Simulation summary

Task: estimate the r2SCAN+rVV10 result for C12H10Cl2N2O6 (P-1).
Answer: electron density of states mass 6.5 m_e, effective density of conduction states at 300 K 4.1e+20 per cm³, distance to the next conduction band 1.22 eV, hole mass 4.1 m_e, hole density of states mass 4.8 m_e and effective density of valence states at 300 K 2.6e+20 per cm³

Q: What does DFT (r2SCAN) give for ZnCu3Ba2Ge4 (P-4m2, tetragonal)?
A: The mean Bader basin volume (Ba) is 24.5 Å³, the mean Bader basin volume (Cu) is 16.4 Å³, the mean Bader basin volume (Zn) is 16.1 Å³ and the mean Bader basin volume (Ge) is 22.2 Å³.